crystal  case  method  remark  result
unsupported (101) nanosheet comprising 8 cationic layers of orthorhombic Pca21-ZrO₂  polar axis along c, clean surfaces  r2SCAN+rVV10  the same calculation in HSE06 missed its lab check; it may have no barrier to the lower form; only metastable; the k-mesh can miss a band edge  bulk-based ionization potential (IP) of the positive polar face 5.95 eV; bulk-referenced IP on the negative side of the polarization 7.62 eV
unsupported (010) nanosheet comprising 8 cationic layers of orthorhombic Pca21-HfO₂  c as the polar axis, lateral cell dimensions optimized, areas of the unrelaxed slab, no adsorbates  r2SCAN+rVV10  not checked against measurements; the k-mesh can miss a band edge  two-surface average ionization energy (IE) 7.48 eV; electron affinity χ (two-surface average) 3.17 eV; calculated band-gap energy (counting any surface states) 4.30 eV
freestanding HfO₂ membrane with (1̄11) faces and 6 cation layers, derived from the monoclinic P21/c polymorph  bare, doped with 1 La for Hf and 1 interstitial H per 44 Å² cell, dopants in the middle layers  r2SCAN+rVV10  not checked against measurements; the k-mesh can miss a band edge  IP (surface with the higher vacuum level) 6.81 eV; depth of the valence band maximum below the lower of the two surface vacuum levels 6.18 eV; E_EA on the high-vacuum-level side of the film 3.22 eV; lower-vacuum-level-side electron affinity 2.59 eV; calculated band-gap energy (counting any surface states) 3.59 eV
(101̄0) slab in vacuum with 6 cation layers cleaved from bulk wurtzite ZnO (space group P6_3mc)  (2×1) surface cell of 34 Å², 3 HF adsorbed per side  r2SCAN+rVV10  not checked against measurements; sensitive to the arrangement of H; the k-mesh can miss a band edge  two-surface average ionization energy (IE) 6.49 eV; electron affinity χ (two-surface average) 4.91 eV; calculated band-gap energy (counting any surface states) 1.58 eV
free-standing (101) slab of tetragonal (P42/nmc) Hf₀.₅Zr₀.₅O₂ with 5 cation layers  orientation referred to a 3.6 Å × 3.6 Å × 5.2 Å cell, cation planes alternately Hf and Zr, peroxide formed by adding 4 O per 45 Å² to each face  r2SCAN+rVV10  not checked against measurements; it may have no barrier to the lower form; only metastable; the k-mesh can miss a band edge  IP (surface with the higher vacuum level) 7.67 eV; depth of the valence band maximum below the lower of the two surface vacuum levels 7.21 eV; E_EA on the high-vacuum-level side of the film 4.65 eV; lower-vacuum-level-side electron affinity 4.18 eV; calculated band-gap energy (counting any surface states) 3.02 eV
(100) slab in vacuum with 6 cation layers cleaved from bulk θ-Al₂O₃ (space group C2/m)  11.8 × 2.9 × 5.6 Å cell setting, 2×1 lateral supercell, uptake of 2 HF per 33 Å² of each surface  r2SCAN+rVV10  not checked against measurements; sensitive to the arrangement of H; the k-mesh can miss a band edge  two-surface average ionization energy (IE) 7.13 eV; electron affinity χ (two-surface average) 1.62 eV; calculated band-gap energy (counting any surface states) 5.50 eV
a free-standing (001) film of 3 cation layers cut from rutile (P42/mnm) SnO2  bare  one-shot HSE06 on r2SCAN+rVV10 orbitals and geometries  not checked against measurements; the k-mesh can miss a band edge  two-surface average ionization energy (IE) 7.37 eV
free-standing TiO₂(100) thin film (rutile, P42/mnm, 10 cation layers)  bare surfaces  one-shot HSE06 on r2SCAN+rVV10 orbitals and geometries  this method missed its lab check; the k-mesh can miss a band edge  bulk-referenced ionization potential on the side with the higher vacuum level 8.43 eV; ionisation energy from the bulk band edge (face with the lower vacuum level) 8.40 eV